| crystal | system | theory | remark | result |
|---|---|---|---|---|
| an O vacancy in a stack of monoclinic HfO2(010) between TiN(001) electrodes with 7.5 more O per nm² | 9.7 Å from the electrode's outer plane at interface 2, in the monoclinic HfO2, at a site bonded to 4 Hf, 9.4×10¹³ per cm² | DFT (r2SCAN) | one site in one model; another charge is nearly as low | charge state at the electrode's Fermi level 1 e; number of Bader electrons that the electrode gains from the defect 0.34; shortest distance across the vacancy, Hf-Hf 3.53 Å |
| Y-substituted Al site in an a-Al2O3 stack with Mo(110) electrodes on both sides and 6.2 more O per square nanometre | 8.5 Å from the electrode's outer plane at interface 2, in the amorphous Al2O3, at a site bonded to 4 O, 8.9×10¹³ per cm² | hybrid DFT (HSE06) | one site in one model; the defect moves or rebonds away from this site | charge state at the electrode's Fermi level 0.00 e; number of Bader electrons that the electrode gains from the defect 0.08; length of the Y atom's shortest bond, to O 2.030 Å; Bader charge of the Y atom 2.24 e |